[r2SCAN+rVV10] C8H6Br2CuN2 (C2/m): spacing between the uppermost valence band and the next one of like spin = 0.00 eV
[r2SCAN+rVV10] C6H16Br4CuN2 (P-1): spacing between the uppermost valence band and the next one of like spin = 0.00 eV
[DFT-r2SCAN] FeNa2S2 (Ibam): spacing between the uppermost valence band and the next one of like spin = 0.00 eV
[r2SCAN+U] AlBiMnO5 (Pbam): spacing between the uppermost valence band and the next one of like spin = 0.21 eV
[DFT-r2SCAN] GdScO3 (gadolinium scandate) (Imma): spacing between the uppermost valence band and the next one of like spin = 0.35 eV
[DFT-r2SCAN] Mo2NiRe2S8 (Imm2): spacing between the uppermost valence band and the next one of like spin = 0.01 eV
[r2SCAN+U] AsCaFeO5 (P212121): spacing between the uppermost valence band and the next one of like spin = 0.00 eV
[DFT-r2SCAN] Ra2La2Cu2Ti2O11 (P4/mmm): spacing between the uppermost valence band and the next one of like spin = 0.00 eV